Q: What does HSE give for Lu_Hf-Liᵢ in monoclinic hafnium oxide (charge +1, spin 1/2, about C1 symmetry, nucleus: O with 2 Hf at 2.14 to 2.16 Å and 1 Lu at 2.31 Å, with the most spin)?
A: The isotropic hyperfine interaction with the oxygen-17 nucleus is -44.3 MHz, the anisotropic part b of the ¹⁷O hyperfine interaction (A∥ = a_iso + 2b) is -118 MHz, the ¹⁷O C_Q is -14.1 MHz, the η is 0.28, the Voronoi spin population of the atom is 0.786 electrons and the s-orbital spin population in the atom's PAW sphere is 0.011 electrons.

Task: estimate the HSE result for S_O-Zr_Si in low quartz (silica) (charge -1, spin 1/2, about C1 symmetry, nucleus: O with 1 Si at 1.58 Å and 1 Zr at 1.99 Å, 1.99 Å from the atom with the most spin).
Answer: isotropic hyperfine interaction with the oxygen-17 nucleus 2.41 MHz, anisotropic part b of the ¹⁷O hyperfine interaction (A∥ = a_iso + 2b) -3.51 MHz, ¹⁷O C_Q -2.45 MHz, η 0.51, Voronoi spin population of the atom 0.048 electrons and p-orbital spin population in the atom's PAW sphere 0.007 electrons